Computed values

r2SCAN+rVV10 gives PdBrF (P3m1) a net magnetization of 0.00 μB per atom.

r2SCAN+U+rVV10 predicts that WMnHgBr7 (C2/m) has a net magnetization of 0.50 μB per atom.

r²SCAN gives CaO2 (Pnnm) a net magnetization of 0.00 μB per atom.

HSE gives elpasolite Cs2KInF6 (Fm-3m) a net magnetization of 0.00 μB per atom.

r²SCAN gives BaPb(OH)6 (P3) a net magnetization of 0.00 μB per atom.

GGA-PBE predicts that Lu4Ta2O11 (P2) has a net magnetization of 0.00 μB per atom.

r2SCAN+U gives Al3FeBa2O8 (P3) (remark: the magnetic order is undecided) a net magnetization of 0.36 μB per atom.

r2SCAN+rVV10 gives CaCdSb2 (P21/m) a net magnetization of 0.00 μB per atom.

r²SCAN predicts that Ac2HAsO2 (Cm) has a net magnetization of 0.00 μB per atom.

GGA-PBEsol predicts that Ni20Pd3B6 (Fm-3m) has a net magnetization of 0.00 μB per atom.

GGA-PBEsol predicts that Ru3Ta4B3 (P63mc) has a net magnetization of 0.00 μB per atom.

GGA-PBE gives CsGeF5 (P-62c) a net magnetization of 0.00 μB per atom.

r2SCANh gives SnMg2GeP4 (I-4) a net magnetization of 0.00 μB per atom.

r2SCAN+rVV10 gives Ta4Ba2Se5S3 (Cm) a net magnetization of 0.00 μB per atom.

r²SCAN gives CdHgB4O8 (P-4) a net magnetization of 0.00 μB per atom.

r2SCANh gives AlGaCdS4 (I-4) a net magnetization of 0.00 μB per atom.

r2SCAN+U predicts that FrFeSn2O6 (P-31m) has a net magnetization of 0.00 μB per atom.

r2SCAN+rVV10 gives Bi2SnYb2Li5 (I4mm) a net magnetization of 0.03 μB per atom.

r²SCAN predicts that Ni3Bi (I4/mmm) has a net magnetization of 0.00 μB per atom.

HSEsol predicts that BaMg3Se4 (I-42m) has a net magnetization of 0.00 μB per atom.

r²SCAN predicts that GaNi3Ti3Si2 (P-62m) has a net magnetization of 0.00 μB per atom.

r2SCAN+rVV10 gives Ni(UO2)2(PO4)2·12H2O (P-1) (remark: the magnetic order is undecided) a net magnetization of 0.04 μB per atom.

r²SCAN gives Fe3Mn3TiP4 (P-6m2) a net magnetization of 1.21 μB per atom.

r2SCAN+U predicts that Mn2Y3As2F7 (P4mm) has a net magnetization of 0.00 μB per atom.